Simulation summary

CrMg2SrN4 (Pmn2_1, no. 31); r²SCAN; largest shear thickness coupling k2: 13.5 %; largest clamped film e31f: 1.13 C/m²; largest harvesting figure: 11.8 GPa
Be2PN3 (Cmc2_1, no. 36); r²SCAN; largest shear thickness coupling k2: 0.3 %; largest clamped film e31f: 0.21 C/m²; largest harvesting figure: 0.6 GPa